Computed values

DFT-PBE run on Sn₂CdMgO₆ (R3), +2% biaxial strain in (0001), no Poisson relaxation finished: mean electron effective mass = 0.20 m_e
GLLB-SC run on Al₃GaP₂As₂ (Pm) (remark: doubtful) finished: mean electron effective mass = 0.23 m_e
DFT-PBEsol run on PbTiCa₂O₆ (P4/mmm) finished: mean electron effective mass = 0.22 m_e
PBE+D3(BJ) run on Li2HOI (Pnma) finished: mean electron effective mass = 0.39 m_e
DFT-PBE run on ordered Ge₀.₅Si₀.₅O₂ (P2₁), biaxially strained by +1.5% in the (001) plane finished: mean electron effective mass = 0.60 m_e
r²SCAN+D3(BJ) run on Al₃SbAs₂ (P3m1) finished: mean electron effective mass = 0.13 m_e
PBE+D4 run on InTe (P-6m2), -0.75% biaxial strain in the (0001) plane finished: mean electron effective mass = 0.06 m_e; vs lab value: unstrained InTe (tetragonal, I4/mcm): electron mass = 0.09 m_e
DFT (LDA) run on rock-salt SrTe (Fm-3m), +1.6% biaxial strain in the (001) plane (remark: doubtful) finished: mean electron effective mass = 0.34 m_e
PBEsol+D3(BJ) run on Al₃InMg₂O₈ (Cm), biaxially strained by -0.8% in the (100) plane finished: mean electron effective mass = 0.34 m_e
rev-vdW-DF2 run on Mo₃WS₃Te₅ (Pm), pressurized to 2 GPa finished: mean electron effective mass = 0.55 m_e
rev-vdW-DF2 run on W₄S₄Se₃Te (Pm) (remark: doubtful) finished: mean electron effective mass = 0.49 m_e
DFT-PBEsol run on Al₂ScInN₄ (P3m1) finished: mean electron effective mass = 0.26 m_e
DFT-PBE run on Y2TaNbO8 (C222), +2.4% uniaxial strain along [001] (remark: doubtful) finished: mean electron effective mass = 0.50 m_e
RPBE run on Hf₂N₂S (P6₃/mmc), biaxially strained by -3% in the (0001) plane finished: mean electron effective mass = 0.40 m_e
DFT-r2SCAN run on ZrSi₂O₆ (C222), pressurized to 1.5 GPa finished: mean electron effective mass = 0.58 m_e
r²SCAN+D3(BJ)-ATM run on ordered Ge₁.₅Si₁.₅N₄ (Cc), biaxially strained by -1% in the (100) plane finished: mean electron effective mass = 0.37 m_e
TPSS run on lithium niobate-type zinc metagermanate finished: mean electron effective mass = 0.21 m_e
DFT (LDA) run on SnGeSi₄ (C222₁) finished: mean electron effective mass = 0.26 m_e
DFT-PBE run on HfSnO₂S (P4/mmm), pressurized to 6 GPa finished: mean electron effective mass = 0.13 m_e
rev-vdW-DF2 run on Ge₂Sc₂Se₅ (P3̄m1) finished: mean electron effective mass = 0.24 m_e
MS2 run on SnPb₂GeF₈ (P4mm) finished: mean electron effective mass = 1.12 m_e
DFT-PBEsol run on TiGeO4 (Pmn21) finished: mean electron effective mass = 0.65 m_e
DFT-r2SCAN run on ZnSnN₂ (zinc tin nitride) (P2₁/c) finished: mean electron effective mass = 0.07 m_e
DFT-PBEsol run on anti-CdCl2-type cesium oxide (R3̄m), biaxially strained by -3.6% in the (0001) plane finished: mean electron effective mass = 0.35 m_e
r²SCAN+D3(BJ) run on Sn₂ZrHfS₈ (Pm), biaxially strained by +2% in the (001) plane finished: mean electron effective mass = 0.86 m_e
GFN1-xTB (tight binding) run on GeSi5N8 (Pm), -1.5% biaxial strain in the (001) plane finished: mean electron effective mass = 0.83 m_e
DFT-r2SCAN run on SiSe₂ (silicon diselenide) (P6₂22) finished: mean electron effective mass = 0.20 m_e
DFT-r2SCAN run on α-PbO (P4/nmm) finished: mean electron effective mass = 0.32 m_e
DFT-PBEsol run on ScBN₂ (Pmn2₁) finished: mean electron effective mass = 0.71 m_e
WC run on BaCaSn2O6 (P4/mmm) finished: mean electron effective mass = 0.14 m_e
DFT-PBEsol run on GeHf2N4 (Pm) finished: mean electron effective mass = 0.41 m_e
DFT-r2SCAN run on Cs₂S₃ (dicesium trisulfide) (Cmc2₁) finished: mean electron effective mass = 0.68 m_e